Computed values

At the DFT-r2SCAN level, InBP2 (P3m1) ((0001) in-plane biaxial strain of -1.5%) shows a lattice constant a of 3.591 Å, a lattice constant c of 12.67 Å, a density of 4.401 g/cm³, a mean distance to the nearest neighbour of 2.165 Å, a shortest distance from P to its first shell of neighbours of 1.954 Å and a longest distance from P to its first shell of neighbours of 2.461 Å.
According to MS-PBEl, VMnFeZn (F-43m) (remark: doubtful) has a volume of 12 Å³ per atom.
According to rev-vdW-DF2, Ga8TeSe4S3 (P3m1) (under 4 GPa pressure) has a calculated band gap of 0.1 eV.
According to DFT-PBEsol, La3Mn2O7 (I4/mmm) has a net magnetic moment of 0.5 μB per atom.
At the DFT-HSE06 level, Nb2Rh2TlSb (I-42d) shows a calculated smallest direct gap of 0.960 eV, a shear modulus (Hill average) of 67.30 GPa, a Young's modulus (Hill average) of 178.8 GPa, an elastic constant C11 of 260.5 GPa, an elastic constant C12 of 129.2 GPa and an elastic constant C13 of 130.4 GPa.
According to v2-sregTM, CrWF6 (R-3) (remark: doubtful: a missing or small moment may come from starting with too little spin, or none) has a net magnetic moment of 0.4 μB per atom.
According to PET-OMAD-S (machine-learned potential), Zr6W (R-3) (remark: without LO-TO splitting) has a highest zone-center phonon frequency of 175 cm⁻¹.
According to mBEEF, NpSb (P4/mmm) has a net magnetic moment of 2.3 μB per atom.